Calculated properties

r²SCAN predicts that a Zn atom (bonded to 4 O; 3.76 Å from the defect) at interstitial H (charge +1; as a hydroxyl; nearest metals Ga at 2.3 Å, Zn at 2.6 Å, Zn at 2.6 Å, Ga at 3.1 Å and Zn at 3.1 Å) in non-crystalline Ga-Zn oxide of metal composition Ga:Zn = 2:1 (remark: not checked against measurements; a learned potential made the glass; without the cell's charged background, about 0.2 eV higher per unit of positive charge; with the core hole its sign may differ) has an initial-state Zn 1s binding energy relative to the average for zinc in the defect-free film of -0.05 eV and a defect-induced initial-state shift in the Zn 1s binding energy of the same atom of 0.02 eV.

r²SCAN with half a core hole predicts that an O atom (neighbours In at 2.06 Å (which has 6 O), In at 2.11 Å (5 O), In at 2.13 Å (7 O)) in non-crystalline In-Ga oxide of metal composition In:Ga = 2:1 (defect-free quenched configuration #3, spectral broadening 1 eV, measured ZnO peak used as the energy calibration standard) (remark: not checked against measurements; a learned potential made the glass) has a X-ray absorption cross-section σ at O K-edge peak 1 of 2 of 1.14 Mb and an O K-edge XANES peak height (absolute cross section, 2nd of 2 peaks) of 0.95 Mb.

PBEsol on r²SCAN geometries gives Li migration by the interstitial mechanism in Mo2N in I41/amd (remark: not checked against measurements; the host's order may not be its lowest; the perfect host can distort, which makes this less sure) a 3D migration barrier of 0.04 eV and a solution energy at the highest saddle point, relative to bulk Li of 3.37 eV.

binary-encounter-Bethe (BEB) theory on Hartree-Fock orbitals with an ωB97M-V threshold gives gaseous Si(vinyl)Cl (name: chloro(vinyl)silicon) (remark: this method missed its lab check) a peak electron-impact total ionization cross section (TICS) of 11.3 Å².

HSE06 on r²SCAN geometries predicts that an O atom (bonded to 2 In and 2 Zn; 2.97 Å from the defect) at an O vacancy holding one H (charge -1; as H on metal; the missing O was bonded to 3 In; nearest metals In at 1.7 Å, In at 2.0 Å, In at 2.3 Å, In at 2.9 Å and Zn at 3.4 Å) in non-crystalline In-Zn oxide of metal composition In:Zn = 5:1 (remark: such values missed their lab check; a learned potential made the glass; the structure isn't a minimum in HSE06; it may ionize in a larger cell; metals trap two of the electrons, and in HSE06 such forms are almost never as stable as charge +1) has a nuclear quadrupole coupling constant C_Q of ¹⁷O of 2.49 MHz.

HISS gives H_i defect in amorphous In-Sn oxide, cation ratio In:Sn = 5:1 (model 1 (155 atoms/cell)) (remark: a learned potential made the glass; not checked against measurements) a +1/-1 charge-state transition level measured downward from the CBM (each charge at its preferred site, non-hydride configurations excluded at -1) of -1.12 eV and an EC − ε(+1/-1) with each charge state at its lowest-energy site of -0.93 eV.

HSE gives Al on Si's site next to Al on Si's site in ZrSiO4 in I41/amd (charge -1, spin 1/2, about Cs symmetry, nucleus: Zr with 8 O at 2.11 to 2.34 Å, 2.34 Å from the atom with the most spin) (remark: this charge is never the stable one; the isotropic part is numerically unsure by about 3 MHz; the isotropic part lacks core polarization) a smallest-magnitude principal value of the ⁹¹Zr hyperfine tensor of 6.23 MHz, a zirconium-91 principal hyperfine coupling (intermediate in magnitude) of 6.56 MHz and a ⁹¹Zr principal hyperfine coupling constant of largest magnitude of 7.45 MHz.

r²SCAN+rVV10//rev-vdW-DF2 predicts that the reaction Al(N(CH3)2)3* → Al(N(CH3)2)2* + N(CH3)2* on Al/Ni-terminated NiAl(110) precovered with 2.4 Me-amd per nm² (1.64 nm² cell, Me-amd: N,N'-dimethylacetamidinate) (remark: the same calculation in rev-vdW-DF2 missed its lab check on clean surfaces' barriers; the saddle has no imaginary mode on a rigid slab; any barrier to entering the layer is left out) has a TS energy vs. gas-phase reactant of -0.96 eV.

RPBE//r²SCAN+rVV10 gives the etch step (*O)3Si(OH) + H2O(g) + H2O(g) → (*O)2Si(OH)2 + *OH + H2O(g) (H2O breaking the Si-O back bond, with a second H2O as the proton's relay) on non-crystalline SiO₂ with free OH at an areal density of 1.4 nm⁻² (four-coordinate Si site, Si-O = 1.62/1.63/1.65/1.66 Å in the initial state, 1.66 Å bond dissociates, 1.45 nm² periodic cell) (remark: not checked against measurements; one patch of a glass that a learned potential made; one site of one small amorphous model; the surface is metastable, as it has a lower form) a ΔE_ads of the co-adsorbed reactant pair (negative if favorable) of -0.48 eV, a net energy change from isolated reactants to isolated products of -0.97 eV, a reaction energy before product desorption (relative to isolated reactants) of -1.06 eV and a desorption energy of the gas-phase product of 0.09 eV.

r²SCAN ΔSCF on r²SCAN+rVV10 geometries gives a surface Ta atom (bonded to H and 3 N; level with the adsorbate-free surface's top heavy atom; one of 2 alike) beside reacted hexafluoroacetylacetone (enol) (split into C5HF6O2 (on Ta) and H (on Ta)) on bare θ-TaN(0001), ending in Ta (coverage 1.12 × 10¹⁴ cm⁻²) (remark: its lab check passed, but had no case like this; the surface is metastable, as it has a lower form; other products may be lower) a Ta 4f7/2 BE shift from the substrate signal of -0.71 eV, a Ta 4f7/2 XPS shift due to initial-state effects, measured from the substrate's own peak of -0.27 eV and a final-state contribution to the Ta 4f7/2 core-level shift relative to the substrate peak of -0.44 eV.

HSE06 on r²SCAN geometries predicts that an O atom (bonded to 4 Zn; 3.74 Å from the defect) at interstitial H (charge -1; as a hydroxyl; nearest metals Zn at 2.3 Å, In at 2.5 Å, Zn at 2.5 Å, Zn at 2.7 Å and In at 3.0 Å) in amorphous In-Zn oxide (In:Zn = 1:1) (remark: such values missed their lab check; a learned potential made the glass; it may ionize in a larger cell; metals trap two of the electrons, and in HSE06 such forms are almost never as stable as charge +1; includes a lasting rearrangement of the glass) has a nuclear quadrupole coupling constant C_Q of ¹⁷O of -2.51 MHz.

GGA-PBEsol predicts that a freestanding 1.84 nm (110) film of Ni in Fm3̄m, No. 225 (at 300 K, for charge transport in the [11̄0] direction in a slab of 15 atomic planes) (remark: not checked against measurements) has a width-normalised ballistic conductance for a chemical potential shift of -0.2 eV of 33.7 G₀/nm, a width-normalised ballistic conductance for a chemical potential shift of -0.1 eV of 34.8 G₀/nm, a width-normalised ballistic conductance for a chemical potential shift of +0.1 eV of 39.1 G₀/nm and a width-normalised ballistic conductance for a chemical potential shift of +0.2 eV of 36.1 G₀/nm.